1. slab model of the monoclinic HfO2 (001) surface (P21/c, free-standing, 6 cation layers), 2×1 cell, bare, doped with 2 La for Hf and 1 O vacancy per 53 Å² cell, dopants in the second cation layer: one-shot HSE06 on r2SCAN+rVV10 orbitals and geometries (remark: not checked against measurements) La dissolution energy from hexagonal-phase La2O3, with monoclinic HfO2 as by-product 0.565 eV per La